First-principles data

When the reaction O-H* + Hf(OiPr)4 → O-Hf(OiPr)3* + iPrOH (Hf(OiPr)4 = tetraisopropoxohafnium) at a full inhibitor layer of bis(dimethylamino)dimethylsilane (bound by SiMe2(NMe2)2 + H* → SiC4H12N* + C2H7N; 1.7 per nm²), less one molecule per cell, on amorphous HfO$_{2}$ film surface with an areal OH density of 6.7/nm² (A = 1.19 nm² per cell) is calculated with r2SCAN+rVV10 (remark: one patch of a glass that a learned potential made), the Bader partial charge on the reacting H atom in the transition-state structure is 0.61 e and the Bader partial charge on the reacting Hf atom in the transition-state structure is 2.66 e.
We ran r2SCAN+rVV10 on the reaction O-H* + HfCl4 → O-HfCl3* + HCl at a full inhibitor layer of bis(dimethylamino)dimethylsilane (bound by SiMe2(NMe2)2 + H* → SiC4H12N* + C2H7N; 2.0 per nm²), less one molecule per cell, on a-MoO$_{3}$ with 4.1 OH/nm² (Mo native oxide model) (A = 1.46 nm² per cell) (remark: an unconfirmed saddle; one patch of a glass that a learned potential made) and found that its Bader partial charge on the reacting H atom in the transition-state structure is 0.50 e, its Bader partial charge on the reacting Hf atom in the transition-state structure is 2.52 e and its Bader partial charge on the reacting Cl atom in the transition-state structure is -0.54 e.
When the reaction N-H* + Hf(NMe2)4 → N-Hf(NMe2)3* + HNMe2 (Hf(NMe2)4 = tetrakis(dimethylamido)hafnium) at a full inhibitor layer of phenol (bound by phenol → C6H5O* + H*; 1.7 per nm²), less one molecule per cell, on amorphous Si3N4 with 4.3 NH2 and 4.3 NH per nm² (1.16 nm² cell) is calculated with r2SCAN+rVV10 (remark: one patch of a glass that a learned potential made; the slab has a lower form), the Bader partial charge on the reacting H atom in the transition-state structure is 0.48 e and the Bader partial charge on the reacting Hf atom in the transition-state structure is 2.47 e.
When the reaction O-H* + MoO2Cl2 → O-MoOCl2(OH)* on GaN(0001) slab in which three of every four top gallium atoms carry OH and the fourth carries H$_{2}$O (A = 1.05 nm² per cell) is calculated with r2SCAN+rVV10 (remark: other bonds change too; the polar slab has an unscreened field; the slab has a lower form), the Bader partial charge on the reacting H atom in the transition-state structure is 0.65 e and the Bader partial charge on the reacting Mo atom in the transition-state structure is 2.63 e.
When the reaction O-H* + MoCl5 → O-MoCl4* + HCl at a full inhibitor layer of phenylphosphonic acid (bound by PhPO3H2 + OH* → PC6H6O3* + H2O; 3.6 per nm²), less one molecule per cell, on amorphous Al$_{2}$O$_{3}$ film surface with an areal OH density of 7.2/nm² (A = 1.11 nm² per cell) is calculated with r2SCAN+rVV10 (remark: one patch of a glass that a learned potential made; the slab has a lower form), the Bader partial charge on the reacting H atom in the transition-state structure is 0.56 e, the Bader partial charge on the reacting Mo atom in the transition-state structure is 2.22 e and the Bader partial charge on the reacting Cl atom in the transition-state structure is -0.54 e.
We ran r2SCAN+rVV10 on the reaction C4H10O3P* + H2O → BuPO3H2 + OH* at a full inhibitor layer of butylphosphonic acid (bound by BuPO3H2 → PC4H10O3* + ½ H2; 5.2 per nm²) on bare cubic TaN(100), distorted (1.54 nm² cell) (remark: the ideal slab's distortion is peculiar to this cell; the reference surface relaxed to a lower form) and found that its Bader partial charge on the reacting H atom in the transition-state structure is 0.66 e.
When the reaction O-H* + MoO2Cl2 → O-MoO2Cl* + HCl at a full inhibitor layer of butylphosphonic acid (bound by BuPO3H2 + OH* → PC4H10O3* + H2O; 1.4 per nm²) on amorphous WO$_{3}$ slab with a surface OH density of 4.1 per nm², modeling the native oxide on tungsten (A = 1.46 nm² per cell) is calculated with r2SCAN+rVV10 (remark: an unconfirmed saddle; one patch of a glass that a learned potential made), the Bader partial charge on the reacting H atom in the transition-state structure is 0.44 e, the Bader partial charge on the reacting Mo atom in the transition-state structure is 2.61 e and the Bader partial charge on the reacting Cl atom in the transition-state structure is -0.47 e.
We ran r2SCAN+rVV10 on the reaction [C4H9O3P]H* + MoO2Cl2 → [C4H9O3P]MoOCl2(OH)* at a full inhibitor layer of butylphosphonic acid (bound by BuPO3H2 → PC4H10O3* + ½ H2; 5.4 per nm²) on Co(0001) (clean surface) (A = 1.47 nm² per cell) (remark: an unconfirmed saddle) and found that its Bader partial charge on the reacting H atom in the transition-state structure is 0.63 e and its Bader partial charge on the reacting Mo atom in the transition-state structure is 2.27 e.